DFT results

Na2Mn2(C2O4)(SO3)2·2H2O in C2/c, #15 by r2SCAN+U+rVV10 → average electron effective mass 24.00 m_e
Fr2CrSe2 in Ibam by r2SCAN+rVV10 → average electron effective mass 7.80 m_e
C6H7NS in P-1 by r2SCAN+rVV10 → average electron effective mass 4.30 m_e
NbOBr2 in C2 by r2SCAN+rVV10 → average electron effective mass 1.00 m_e
tellurite (TeO2) by r2SCAN+rVV10 → average electron effective mass 0.51 m_e
rubidium silver tin telluride (Rb2Ag2SnTe4) in Fmm2, #42 by r2SCAN+rVV10 → average electron effective mass 0.41 m_e
lithium scandium iodide (Li3ScI6) in C2, #5 by r2SCAN+rVV10 → average electron effective mass 3.50 m_e
AlLi5Si2O8 in C2, #5 by r2SCAN meta-GGA → average electron effective mass 0.56 m_e
Ga2SnCl8 in C2/m by r2SCAN+rVV10 → average electron effective mass 1.70 m_e
cotunnite-type SrH2 by r2SCAN meta-GGA → average electron effective mass 0.64 m_e
cesium ytterbium chloride (Cs2YbCl4) in I4/mmm, #139 by r2SCAN+rVV10 → average electron effective mass 0.43 m_e
barium rhodium oxide (Ba3RhO5) in P4/mbm, #127 by r2SCAN meta-GGA → average electron effective mass 3.10 m_e
Pb2MnBr6 in C2/m by r2SCAN+U+rVV10 → average electron effective mass 0.68 m_e
strontium indium niobium oxide (Sr2InNbO6) in Fm-3m, #225 by r2SCAN meta-GGA → average electron effective mass 3.10 m_e
gallium aluminum oxide (GaAlO3) in R32, #155 by r2SCAN meta-GGA → average electron effective mass 0.35 m_e
iron titanium oxide (FeTiO3) in Cmcm, #63 by r2SCAN+U → average electron effective mass 2.50 m_e
Ba2NAt in R-3m by r2SCAN+rVV10 → average electron effective mass 0.57 m_e
C20H20N6NiO10 in P-1, #2 by r2SCAN+rVV10 → average electron effective mass 9.20 m_e
rubidium silver neodymium chloride (RbAgNdCl5) in C2/c, #15 by r2SCAN+rVV10 → average electron effective mass 0.85 m_e
potassium cadmium bromide (K3CdBr5) in I4/mcm, #140 by r2SCAN+rVV10 → average electron effective mass 0.47 m_e
CaAsSe3 in P2_1/c, #14 by r2SCAN+rVV10 → average electron effective mass 1.70 m_e
Rb2CdHf3O8 in R3m by r2SCAN meta-GGA → average electron effective mass 0.48 m_e
lithium uranium tin chloride (Li2USnCl8) in P-1, #2 by r2SCAN+U → average electron effective mass 34.00 m_e
calcium monocarboaluminate (Ca4Al2(CO3)(OH)12·5H2O) by r2SCAN+rVV10 → average electron effective mass 0.56 m_e